compound; space group; system; theory; remark; result
uncovered (0001) face of ruthenium; -; "C atom (bonded to 3 H and C; one of 2 alike) of intact adsorbed tricarbonyl(2,3-dimethylbutadiene)ruthenium, coverage 0.99 × 10¹⁴ cm⁻²"; r²SCAN ΔSCF on r²SCAN+rVV10 geometries; "not checked against measurements; at best metastable, as a reacted form is lower"; initial-state part of the C 1s shift (relative to C bonded to 3 H and C in gaseous Ru(dmbd)(CO)3, after adding the adsorbate-free surface's work function) 0.54 eV
gas-phase reaction Si(NMe2)3(OEt) → SiH(NMe2)3 + MeCHO; -; -; CCSD(T)//PBE0-D3(BJ); not checked against measurements; activation enthalpy at 298 K (one step) 302.5 kJ/mol
gas-phase dissociative ionization e⁻ + Zn(allyl)Me → ZnMe + allyl⁺ + 2 e⁻; -; -; B2GP-PLYP-D3(BJ)//ωB97X-D3(BJ); not checked against measurements; thermochemical threshold energy at 0 K 10.41 eV
zinc-blende GeSi; F-43m; substitutional In on the Si site, modeled as ordered, q = -1 defects at 1E20/cm³, no phonon scattering by electrons or holes; HSE06 (partly with r²SCAN force constants) + T-matrix and Boltzmann transport; "the same calculation in r2SCAN missed its lab check on dopants that give free carriers; the real, disordered material conducts heat much less well"; "mean phonon-defect scattering rate from the mass change alone (0.5 THz) 0.014 ns⁻¹; mean phonon-defect scattering rate from the mass change alone (1 THz) 0.27 ns⁻¹; mean phonon-defect scattering rate from the mass change alone (1.5 THz) 2.0 ns⁻¹; mean phonon-defect scattering rate from the mass change alone (2 THz) 15 ns⁻¹; mean phonon-defect scattering rate from the mass change alone (3 THz) 51 ns⁻¹; mean phonon-defect scattering rate from the mass change alone (4 THz) 24 ns⁻¹"
gaseous BMeF; -; name: fluoro(methyl)boron; PBE0-D3(BJ)//ωB97X-D3(BJ); not checked against measurements; "vertical ionization energy 8.50 eV; vertical electron affinity -0.01 eV; adiabatic electron affinity 0.19 eV; anion vertical detachment energy 0.48 eV"
gas-phase reaction MgCpPh → MgCp + Ph; -; -; a collision-limit estimate on CCSD(T)//PBE0-D3(BJ); not checked against measurements; "log10 of an upper bound on the high-pressure rate constant in s⁻¹ (200 °C) -16.7; log10 of an upper bound on the high-pressure rate constant in s⁻¹ (300 °C) -10.7; log10 of an upper bound on the high-pressure rate constant in s⁻¹ (400 °C) -6.5"
the reaction CH2C* → CH2* + C* on Al/Ni-terminated NiAl(110); -; -; optB88-vdW//rev-vdW-DF2; the same calculation in rev-vdW-DF2 missed its lab check; activation barrier from the adsorbed reactant 1.66 eV
aqueous Zr-O scission with H2O2 as the etching species (no O-O cleavage, Zr(OH)2F-OZr(OH)3 cluster for ZrO2); -; 1 M etchant, 3 more waters treated explicitly, bond from the metal to the incoming group forms first; r²SCAN-D4/SMD//B3LYP-D4; "this method missed its lab check; the change with temperature is unreliable; a lower path may exist; the metal has fewer neighbors than in many solids, so may react far more easily than its film; the metal may hold too few waters; ωB97M-V's barriers on metals are below measured ones; forms with a further bridge, which can be much lower, were left out"; log10 of the Eyring rate per bond in s⁻¹ (80 °C, 1 mol/L of etchant) -0.5
isolated neutral Co–Ba diatomic system; -; lowest electronic state found, head-on collision, vs. center-of-mass energy; scalar-relativistic CCSD(T); not checked against measurements; distance of closest approach (at 3000 eV) 0.4525 Å
bare monoclinic ZrO2(-111); -; ordered monolayer of the amine C12H27N (R-NH2 → RNH2*, R = dodecyl), 4.51 molecules per nm², 2 per cell; BEEF-vdW on rev-vdW-DF2 geometries; "this kind of calculation missed its lab check; such changes were mostly too negative"; change in work function on coating (the step in the vacuum level, with no band bending) -2.36 eV
amorphous indium-gallium oxide (3:1 In:Ga); -; "O atom (bonded to 2 In and 1 Ga; 3.09 Å from the defect) at interstitial H (charge -1; as a hydroxyl; nearest metals In at 2.6 Å, In at 2.7 Å, In at 2.8 Å, In at 2.9 Å and In at 3.1 Å)"; DFT (r2SCAN); "such values missed their lab check; a learned potential made the glass; it may ionize in a larger cell; metals trap two of the electrons, and in HSE06 such forms are almost never as stable as charge +1"; "quadrupole coupling C_Q of ¹⁷O 4.56 MHz; field-gradient asymmetry η 0.22"
the third transition state in the aqueous cleavage of the Si-O bond of Si(OH)2(O⁻)-OSiH3 (a cluster model of SiO2 in an alkali) by water (helped by H3PO4); -; "3 further explicit waters, etchant at 1 mol/L, associative path; at this point: H transfer"; ωB97M-V/SMD//B3LYP-D4; -; "Si-O Wiberg bond order (bond to the leaving group) 0.42; intrinsic atomic orbital charge on the central Si 1.86 e; intrinsic atomic orbital charge on the leaving O -0.91 e"
gas-phase dissociative ionization e⁻ + Ni(CO)3(thf) → Ni(CO)2(thf)⁺ + CO + 2 e⁻; -; thf: tetrahydrofuran; PBE0-D3(BJ)//ωB97X-D3(BJ); "not checked against measurements; the double hybrid and the other functionals disagree"; thermochemical threshold energy at 0 K 7.43 eV
zinc-blende ZnS(110), with one H2S for each top Zn, a third of them split into SH and H; -; reaction S-H* + Hf(NMe2)4 → S-Hf(NMe2)3* + HNMe2 (first ligand exchange), surface cell area 1.22 nm²; r²SCAN+rVV10; "this method missed its lab check on barriers; no saddle was found; the barrier from the intact adsorbed state is unknown; the reference surface relaxed to a lower form"; "activation barrier (from the start of the path) 0.00 eV; overall barrier (largest rise from any state to a later one, desorption included) 0.66 eV"
a-In–Ga–Zn–O with cation ratio In:Ga:Zn = 2:1:2; -; "In atom (bonded to 6 O; to 4 O without the defect; 3.13 Å from the defect) at an O vacancy (charge +2; the missing O was bonded to 1 In, 1 Ga and 1 Zn; nearest metals Zn at 2.3 Å, Ga at 2.7 Å, In at 3.0 Å, In at 3.1 Å and Ga at 3.4 Å)"; LAK on r²SCAN geometries; "such values missed their lab check, which had only other elements; a learned potential made the glass"; quadrupole coupling C_Q of ¹¹⁵In -194 MHz
bare Ir(111); -; "reaction MoO2Cl* → MoO2* + Cl* (further dissociation; following MoO2Cl2 → MoO2Cl* + Cl*; the grafted Mo is bonded to three Ir of the surface), 1.02 nm² cell"; transition-state theory on r²SCAN+rVV10; not checked against measurements; "log10 of the rate constant of crossing the barrier in s⁻¹ (100 °C) 3.3; log10 of the rate constant of crossing the barrier in s⁻¹ (200 °C) 5.3; log10 of the rate constant of crossing the barrier in s⁻¹ (300 °C) 6.6; log10 of the rate constant of crossing the barrier in s⁻¹ (400 °C) 7.5"
amorphous In-Ga-Zn oxide (In:Ga:Zn = 4:2:3); -; "O atom (neighbours In at 2.10 Å (which has 5 O), In at 2.18 Å (5 O), In at 2.18 Å (5 O), In at 2.52 Å (6 O); 2.43 Å from the defect) at an O vacancy holding two H (charge 0; as two H on metals; the missing O was bonded to 3 In; nearest metals In at 1.9 Å, In at 2.2 Å, In at 2.3 Å, Zn at 2.9 Å and Zn at 3.2 Å)"; DFT (r2SCAN); "such values missed their lab check; a learned potential made the glass"; "quadrupole coupling C_Q of ¹⁷O 2.26 MHz; field-gradient asymmetry η 0.66"
am-HfO2 with a surface OH concentration of 6.7 per nm²; -; "surface Hf atom (bonded to 6 O, and to N of the adsorbate; 3.2 Å below the adsorbate-free surface's top heavy atom) beside intact adsorbed NMe3, coverage 0.84 × 10¹⁴ cm⁻²"; r²SCAN ΔSCF on r²SCAN+rVV10 geometries; "its lab check passed, but had no case like this; one small patch, and a learned potential made the glass; its calibration, in a metal, may not carry over; less sure for a transition metal in a compound"; core-level Hf 4f7/2 binding energy (from the vacuum level of the adsorbate-free surface, calibrated to one measured line) 20.78 eV
molybdenite (molybdenum disulfide); P63/mmc; substitutional I on the S site; hybrid DFT (HSE06); this method missed its lab check on levels; emission width at 300 K (hole capture at charge 0) 0.22 eV
otherwise H-covered Si(001)-2×1; -; reaction F* + H* → HF(g) (recombinative desorption) at the two atoms of one dimer (Si-F and Si-H), 2.36 nm² cell; r²SCAN+rVV10; the saddle may be that of another motion; "change in the cell's outward dipole (at the transition state, from the surface before the step) -0.14 e Å; Hirshfeld charge of the reacting F atom (at the transition state) -0.21 e; Hirshfeld charge of the reacting H atom (at the transition state) 0.12 e"
isolated neutral S–Pb diatomic system; -; most stable electronic state found, E = 0 for the dissociated atoms; scalar-relativistic MP2; not checked against measurements; interaction energy (0.9 Å apart) 242.6 eV
amorphous Al2O3 with 7.2 OH per nm²; -; "reaction Mo(CO)6 → Mo(CO)5* + CO at a full inhibitor layer of benzenethiol (bound by PhSH + OH* → C6H5S* + H2O; 2.7 per nm²), 1.11 nm² cell"; r²SCAN+rVV10; "an unconfirmed saddle; one patch of a glass that a learned potential made; the slab has a lower form"; "Bader charge of the reacting O atom at the transition state -1.67 e; Bader charge of the reacting Mo atom at the transition state 1.47 e; Bader charge of the reacting C atom at the transition state 1.05 e"
a-In–Ga–Zn–O with cation ratio In:Ga:Zn = 1:3:2; -; "O atom (bonded to 2 Ga and 1 Zn; 2.78 Å from the defect) at interstitial H (charge -1; as H on metal; nearest metals Zn at 1.6 Å, In at 2.1 Å, Ga at 2.4 Å, Ga at 3.1 Å and Ga at 3.2 Å)"; HSE06 on r²SCAN geometries; "such values missed their lab check; a learned potential made the glass; usually not the lowest form at this charge; includes a lasting rearrangement of the glass"; quadrupole coupling C_Q of ¹⁷O 4.63 MHz
Ti(CH3CH(CH2)O) adsorbed on Si/Ti-terminated C54-TiSi2(131) (axes a < b < c); -; -; rev-vdW-DF2; -; C-O bond length within the adsorbate 1.52 Å
H_i in a melt-quenched a-InGaZnO4 model, dT/dt = -270 K/ps during the quench; -; sample #8 (168 atoms), Fermi level at the CBM, relative to ½H2; DFT (r2SCAN); "a learned potential made the glass; the activation energy is too high, to judge by measurements"; lowest formation energy plus long-range migration barrier (charge +1) 0.01 eV
adsorbate-free Ge(100) with buckled Ge-Ge dimers in a p(2×2) arrangement; -; "C atom (in C3H9Si; bonded to 3 H and Si; one of 3 alike) of the adsorbed product of the step SiMe3(NMe2) → SiMe3* + NMe2*, coverage 0.78 × 10¹⁴ cm⁻²"; r²SCAN ΔSCF on r²SCAN+rVV10 geometries; "its lab check passed, but had no case like this; the product may have lower forms"; core-level C 1s binding energy (from the vacuum level of the adsorbate-free surface, calibrated to one measured line) 288.77 eV
a-Ga2O3; -; "O atom (neighbours Ga at 1.81 Å (which has 3 O), Ga at 1.89 Å (4 O), Ga at 1.97 Å (6 O); 2.83 Å from the defect) at an O vacancy (charge 0; the missing O was bonded to 3 Ga; nearest metals Ga at 1.3 Å, Ga at 1.8 Å, Ga at 1.9 Å, Ga at 3.2 Å and Ga at 3.4 Å)"; HSE06 on r²SCAN geometries; "such values missed their lab check; a learned potential made the glass; includes a lasting rearrangement of the glass"; "quadrupole coupling C_Q of ¹⁷O 4.86 MHz; field-gradient asymmetry η 0.36"
a-In-Zn-O (In:Zn = 1:2) containing an Cl_i defect; -; Fermi energy at E_C, chemical potential set by ½Cl2; DD-PBE0; "a learned potential made the glass; not checked against measurements"; standard deviation over sites of the formation energy (charge -1) 0.26 eV
aqueous conversion of [Y(C2H5O7P2)(OH)(H2O)6]⁻ (dodecahedral, singlet, ligand bound by 1 phosphoryl O, protonated at alcohol O and phosphoryl O) to [Y(C2H5O7P2)(OH)(H2O)5]⁻ (square antiprismatic, singlet, ligand bound by 2 phosphoryl O, protonated at alcohol O and phosphoryl O); -; "balanced by liquid water; ligand, in any protonation state: 1-hydroxyethane-1,1-diphosphonate"; ωB97M-V/SMD//B3LYP-D4 with no outer waters; not checked against measurements; standard Gibbs energy change at 25 °C -13.0 kJ/mol
gaseous Fe(CO)3(NCMe); -; name: (acetonitrile)tricarbonyliron; ωB97M-V without VV10//ωB97X-D3(BJ); -; dipole moment 9.24 D
amorphous In-Ga oxide (In:Ga = 1:2); -; "O atom (neighbours Ga at 1.83 Å (which has 5 O), Ga at 1.90 Å (5 O), In at 2.11 Å (4 O); 3.2 Å from the defect) at an O vacancy (charge +1; the missing O was bonded to 1 In and 3 Ga; nearest metals Ga at 2.1 Å, In at 2.1 Å, Ga at 2.2 Å, Ga at 2.4 Å and Ga at 3.2 Å)"; HSE06 on r²SCAN geometries; "a learned potential made the glass; it may ionize in a larger cell; this form is never the stable one in HSE06"; "net s spin on the atom (in its PAW sphere) 0.010 electrons; net p spin on the atom (in its PAW sphere) 0.056 electrons"
bare NiO(100); -; reaction Ni* + H(Me2amd)(g) → Ni(Me2amd)* + H* (on O) (Me2amd = N,N'-dimethylacetamidinate) at a top Ni atom (originally bonded to 5 O), 1.38 nm² cell; r²SCAN+rVV10; not checked against measurements; reaction energy of the ligand's uptake -1.38 eV